Calculated properties

| formula | system | theory | remark | net Ir loading per cycle at T = 400 °C [atoms/nm²] | net Si loading per cycle at T = 400 °C [atoms/nm²] |
|---|---|---|---|---|---|
| thermal ALD of IrSi on Si-terminated IrSi(011) (axes b < a < c) from Ir(EtCp)(cod), then SiH2I2 | doses: 10 Pa for 2 s then 100 Pa for 10 s, with 5 s purges, cod: 1,5-cyclooctadiene | a mean-field microkinetic model on r²SCAN+rVV10//rev-vdW-DF2 (worse than guessing on published processes) | this model missed its lab check; growth from the precursor alone may be false; the model has no sink for the precursor's carbon, so any that stays limits growth; some by-products' volatility is assumed; no growth of IrSi, with solid C favoured; that may be false, as this functional puts deposition too far uphill | 0.00 | 0.00 |